First-principles data

Calculations on the reaction O-H* + O-SiMe(OMe)2* → (O)2SiMe(OMe)* + MeOH (later ligand exchange; following O-H* + SiMe(OMe)3 → O-SiMe(OMe)2* + MeOH; the grafted Si is bonded to one O of the surface) on amorphous SiO2 with a surface OH density of 4.1 nm⁻² (simulation cell of area 1.45 nm²) with transition-state theory on HSE06-D3(BJ)//r2SCAN+rVV10 with a CCSD(T) cluster correction (remark: r2SCAN+rVV10 missed its lab check on barriers; one patch of a glass that a learned potential made) yield a log_10 of the elementary rate constant k in s⁻¹ for passage over the barrier at T = 100 °C of -5.7, a log_10 of the elementary rate constant k in s⁻¹ for passage over the barrier at T = 200 °C of -2.1, a log_10 of the elementary rate constant k in s⁻¹ for passage over the barrier at T = 300 °C of 0.3 and a log_10 of the elementary rate constant k in s⁻¹ for passage over the barrier at T = 400 °C of 1.9.

With transition-state theory on rev-vdW-DF2//r2SCAN+rVV10, we obtain for the reaction N-Ta(NtBu)(NEt2)2* + N2H4 → N-Ta(NtBu)(NEt2)(NHNH2)* + HNEt2 (co-reactant's ligand exchange; following N-H* + Ta(NtBu)(NEt2)3 → N-Ta(NtBu)(NEt2)2* + HNEt2; the grafted Ta is bonded to one NH of the surface) on β-phase Si3N4(0001) at coverages of 6.0 NH2 nm⁻² and 6.0 NH nm⁻² (simulation cell of area 1.50 nm²) (remark: r2SCAN+rVV10 missed its lab check on barriers; a higher saddle may lie on the way) a log_10 k(300 °C) for barrier crossing by the adsorbed reactant (k in s⁻¹) of 4.2 and a log_10 k(400 °C) for barrier crossing by the adsorbed reactant (k in s⁻¹) of 5.3.

With transition-state theory on HSE06-D3(BJ)//r2SCAN+rVV10 with a CCSD(T) cluster correction, we obtain for the reaction CH3* + H* → CH4(g) (recombinative desorption) at two top atoms that face each other across a trough (Si-CH3 and Ge-H) on silicon (110) passivated with hydrogen except at the sites involved (simulation cell of area 1.25 nm²) (remark: r2SCAN+rVV10 missed its lab check on barriers) a log10 k_forward in s⁻¹ out of the initial state at 400 °C of -8.9, a log10 k_forward in s⁻¹ out of the initial state at 600 °C of -3.9, a log10 k_forward in s⁻¹ out of the initial state at 800 °C of -0.7 and a log10 k_forward in s⁻¹ out of the initial state at 1000 °C of 1.5.